Calculated properties

HfMoNi6 [P-6m2, #187]
functional: r2SCAN meta-GGA
elastic tensor component C11: 366 GPa
elastic tensor component C12: 164 GPa
elastic tensor component C13: 145 GPa
elastic tensor component C33: 389 GPa
elastic tensor component C44: 70.6 GPa